Computed values

Calculations on the (001) face of Al1 Cu1 Pt4 [P21/m, monoclinic] with DFT (r2SCAN) yield an electron work function of 5.52 eV.
Calculations on N6 Nb3 Sc1 [C2/m, monoclinic] with DFT (r2SCAN) yield a ρ of 4.98 g cm⁻³, a formation energy ΔEcp relative to the most competing phases of 117 meV per atom and a cohesive energy per atom of 6.41 eV per atom.
With DFT (r2SCAN), we obtain for Be2Sn3Se3S3Cl4 [P-1] a ρ of 3.11 g cm⁻³, a formation energy ΔEcp relative to the most competing phases of 25 meV per atom and a cohesive energy per atom of 3.49 eV per atom.
With r2SCAN+rVV10, we obtain for Bi1 Na1 S1 Te1 [P4/nmm, tetragonal] an average volume per atom of 29.0 Å^3/atom.
Calculations on a dilute Cu solute in ScB2C [Pbam] with DFT (r2SCAN) yield a ΔH_sol(Cu) of 1.92 eV, a ΔH_sol(Cu) at saturation of 1.92 eV, a volume change per Cu solute atom of 0.4 Å³ and a change in heat of solution ΔH_sol on going from the elemental reference to saturation of 0.00 eV.
With DFT (r2SCAN), we obtain for the (010) face of F1 La1 O3 Se1 [P21/c, monoclinic] a surface energy of 0.45 J/m².
With hybrid DFT (HSE06), we obtain for Co1 La2 Li1 O6 [R-3, rhombohedral] a calculated smallest direct band-gap energy Eg,dir of 2.02 eV.
Calculations on Cl5 F1 N3 Nb4 Ti2 [P-1, triclinic] with r2SCAN+D4 yield an average volume per atom of 16.3 Å^3/atom.
With DFT (r2SCAN), we obtain for O4 Tl4 Zr1 [P-1, triclinic] an effective hole mass mh* along the direction of largest mass of 5.87 m0, a separation ΔE between the top valence band and the next lower band at the hole band edge of 0.41 eV, a minimum splitting between the top two valence bands near the VBM of 0.10 eV and an energy separation between the VBM and the opposite-spin valence band edge of 0.00 eV.
Calculations on Ca1 In8 Sc7 Te16 [P-1, triclinic] with r2SCAN+rVV10 yield a formation enthalpy of -1.00 eV per atom.
Calculations on B3 Pd16 [C2/c, monoclinic] with RPBE (remark: +1.74 eV and +2.09 eV on other faces) yield a difference in adsorption energy (O minus CO) calculated with the RPBE functional of 2.13 eV.
With DFT (r2SCAN), we obtain for the (312) face of Hf2 N4 Zr1 [I-42d, tetragonal] a surface energy of 2.07 J/m².
With hybrid DFT (HSE06), we obtain for ordered BiHf15.5Ti5.5O44 [P1, triclinic] a calculated bandgap energy of 2.03 eV.
Calculations on ordered PbZr0.5Ti0.5O4 [P2/c, monoclinic] with r2SCAN+rVV10 yield an incompressibility of 151 GPa.
With r2SCAN+rVV10, we obtain for ordered Mg0.5Hg0.5Te [I-42d, tetragonal] an average volume per atom of 34.0 Å^3/atom.
Calculations on Ge4 Mn7 [P63/mmc, hexagonal] with DFT (r2SCAN) yield an incompressibility of 71 GPa.